Task: estimate the r2SCAN with HSE06 band edges result for Al incorporated on the Si sublattice in Zn2GeSiN4 (I-4).
Answer: number of unpaired electrons per defect of charge +1 0.00, number of unpaired electrons per defect of charge 0 1 and number of unpaired electrons per defect of charge -1 0.00

Q: What does DFT (r2SCAN) give for a La4V5Si4O22(100) slab (C2/m) (terminated by 2 O over 3 V)?
A: The electron work function is 3.75 eV.

Q: What does DFT (r2SCAN) give for a random alloy of Ti0.5Ta0.5Fe2 (P63/mmc)?
A: The enthalpy of mixing is 6.8 meV/atom, the regular-solution interaction parameter is 0.082 eV per shared site, the spin magnetisation per atom is 1.27 μB per atom, the D_calc is 9.36 g/cm3 and the excess volume relative to Vegard's law is -0.2 %.

Q: What does DFT (r2SCAN) give for the (310) surface of Bi12TiO20 (I23) (ending in Bi (out of Bi2O3) over half a plane of O, 3 O, half a plane of O, O, BiO3 (out of Bi2O3) and Bi2O)?
A: The average surface stress (fxx + fyy)/2 (positive in tension) is 0.2 N/m.

Task: estimate the hybrid DFT (HSE06) result for Dy on Sr's site in SrZnO2 (Pnma) (remark: 4f levels left out).
Answer: ε(0/+) − Ev 3.80 eV and Ec − ε(0/+) 0.03 eV

Task: estimate the hybrid DFT (HSE06) result for As incorporated on the Te sublattice next to As incorporated on the Te sublattice in zinc-blende CdTe (F-43m) (remark: a lower state of As_Te–As_Te(+1) may be missing; the host may rearrange around As_Te(+1)).
Answer: binding energy Eb ((As_Te-As_Te)• from As_Te× + As_Te•, positive means attraction) 0.81 eV

Task: estimate the DFT (r2SCAN) result for the (01-12) surface of Ba3V2O8 (R-3m) (ending in O over Ba, from the bulk band edges).
Answer: ionization potential (IP) 6.08 eV

Task: estimate the r2SCAN with HSE06 band edges result for P vacancy in GaAlP2 (I-42d) (remark: further charges may be stable).
Answer: zero-phonon energy for hole capture at a centre of charge -1 1.45 eV, relaxation energy for hole capture in charge state -1 0.53 eV, mean energy of the phonons coupled to hole capture by a centre of charge -1 22 meV, Huang–Rhys factor (lower bound) for hole capture in the -1 charge state 23.7, classical activation energy for non-radiative capture of a hole by the defect with charge -1 0.40 eV and PL band maximum ħω_max for radiative capture of a VBM hole in charge state -1 0.92 eV